Computed values

r²SCAN gives the Cd2SeTe(110)/VSi2 interface an interfacial energy γ of 1.62 J/m².